DFT results

When C12H12N2S2 (P-1) (at 3 GPa) is calculated with rVV10, the hole effective mass m_h* harmonically averaged over directions is 1.524 m_e.

When MgSc2Se4 (I-4, tetragonal) is calculated with r2SCAN, the ΔE_f is -1.6 eV atom⁻¹.

We ran HSE06@PBE on ZrSnS2Se2 (P3m1) (-1.2% biaxial strain in the (0001) plane) and found that its computed E_g (direct) is 2.067 eV.

We ran LDA on Mo10B4AsP (I422, tetragonal) (-1% uniaxial strain along [100]) and found that its near-Fermi-level density of states (DOS, window half-width ≈ 0.4 eV) is 0.660 states/eV per atom.